Calculated properties

## Sr₃Ag₂Fe₂O₅S₂ (I4/mmm)
DFT (r2SCAN) results
hole effective mass m_h* in the (001) plane: 0.94 m0

## Ta₂Nb₂Ru (I4/mmm)
DFT (r2SCAN) results
⟨V_Bader⟩(Ta): 16.3 Å^3
⟨V_Bader⟩(Nb): 16.6 Å^3
⟨V_Bader⟩(Ru): 19.3 Å^3

## KCd₂P₃O₁₀ (P2₁/m)
DFT (r2SCAN) results
density of states effective mass for electrons: 0.49 m0
effective density of states in the conduction band at 300 K: 8.5e+18 cm^-3
gap to the next-higher conduction band: 0.80 eV
effective hole mass: 8.9 m0
hole density-of-states effective mass: 12 m0
N_v at 300 K: 1.1e+21 cm^-3

## AcCrO₄Cl (C2/m)
r2SCAN shifted to the HSE06 gap results
long-wavelength index of refraction: 1.97
optical permittivity ε_opt: 3.87
n(589 nm): 2.05
Δn (long-wavelength limit): 0.133
optical birefringence at 589 nm: 0.153
Abbe number: 16

## Ti2Ni5Ir (Pbam)
DFT (r2SCAN) results
formation energy from the elements: -0.52 eV/atom

## Sr₃Mg₇Zn₂ (R3̄m)
DFT (r2SCAN) results
unscreened plasma frequency: 3.94 eV
v_F,rms: 5.46 ×10⁵ m/s
λ × ρ_0: 19.0 ×10⁻¹⁶ Ω m²
lowest free-carrier plasma energy: 3.79 eV
maximum plasma frequency: 4.22 eV
figure of merit ρλ along the optimal transport axis: 17.7 ×10⁻¹⁶ Ω m²

## Ru₂AlSi (Fm3̄m)
DFT (r2SCAN) results
CIE 1976 lightness: 61
CIELAB a*: -8
CIE 1976 b* coordinate: -12
CIELAB chroma C*: 14

## TaNiZn (P6̄2m)
DFT (r2SCAN) results
Ta 5d PDOS at E_F (states/eV/Ta atom): 0.63
Ni 3d PDOS at E_F (states/eV/Ni atom): 0.50
Zn 3d PDOS at E_F (states/eV/Zn atom): 0.011

## C₁₆H₉CrMnO₇ (P1̄)
r2SCAN+rVV10 results
NN H–C separation: 1.08 Å
NN C–O separation: 1.14 Å
nearest-neighbour C–C distance: 1.40 Å
NN Mn–C separation: 1.78 Å
NN Cr–C separation: 1.81 Å

## Ba2AmS6 (P42/nmc)
r2SCAN+rVV10 results
average Bader charge of Ba: 1.50 e
average Bader charge of Am: 1.80 e
average Bader charge of S: -0.80 e

## NbCo₅ (Cmmm)
hybrid DFT (HSE06) results
theoretical energy gap: 0.00 eV

## BaCa₂Ga₂Ge₂ (Immm)
DFT (r2SCAN) results
principal component of the electric field gradient at the germanium site: 4.90 ×10²¹ V/m²
EFG asymmetry parameter η at the Ge site: 0.29
size of the Ge NMR quadrupolar coupling C_Q: 23.2 MHz
maximum germanium nuclear quadrupole resonance (NQR) frequency: 3.84 MHz